| compound | case | method | remark | result |
|---|---|---|---|---|
| amorphous indium-gallium oxide (1:5 In:Ga) | O atom (of a hydroxyl; neighbours Ga at 2.00 Å (which has 5 O), In at 2.22 Å (6 O), In at 2.32 Å (5 O); H at 0.991 Å; 0.99 Å from the defect) at interstitial H (charge +1; as a hydroxyl; nearest metals Ga at 2.5 Å, Ga at 2.6 Å, In at 2.8 Å, Ga at 2.8 Å and In at 2.9 Å) | HSE06 on r²SCAN geometries | such values missed their lab check; a learned potential made the glass | nuclear quadrupole coupling constant C_Q of ¹⁷O -5.01 MHz; asymmetry parameter of the nuclear quadrupole interaction 0.81 |
| amorphous In-Ga-Zn-O (In:Ga:Zn = 2:3:1) | O atom (bonded to 1 In and 2 Ga; 3.28 Å from the defect) at an O vacancy holding two H (charge +2; as one H on metal and a hydroxyl; the missing O was bonded to 1 In and 2 Ga; nearest metals Ga at 1.9 Å, In at 1.9 Å, Ga at 3.1 Å, Ga at 3.2 Å and Ga at 3.6 Å) | r²SCAN | such values missed their lab check; a learned potential made the glass; includes a lasting rearrangement of the glass; the sign means little, as η is near 1 | nuclear quadrupole coupling constant C_Q of ¹⁷O -2.83 MHz; asymmetry parameter of the nuclear quadrupole interaction 0.96 |
| amorphous indium-gallium oxide (1:2 In:Ga) | O atom (bonded to 1 In and 2 Ga at 1.84 to 2.15 Å) (the higher in coupling of 2 such), defect-free, quenched sample 7 | r²SCAN | such values missed their lab check; a learned potential made the glass | nuclear quadrupole coupling constant C_Q of ¹⁷O 6.00 MHz; asymmetry parameter of the nuclear quadrupole interaction 0.54 |
| amorphous In-Ga oxide (In:Ga = 3:1) | O atom (bonded to 3 In; 2.84 Å from the defect) at interstitial H (charge -1; as a hydroxyl; nearest metals Ga at 2.4 Å, In at 2.4 Å, In at 2.5 Å, In at 2.7 Å and In at 3.5 Å) | LAK on r²SCAN geometries | such values missed their lab check; a learned potential made the glass; metals trap two of the electrons, and in HSE06 such forms are almost never as stable as charge +1; includes a lasting rearrangement of the glass | nuclear quadrupole coupling constant C_Q of ¹⁷O 5.42 MHz |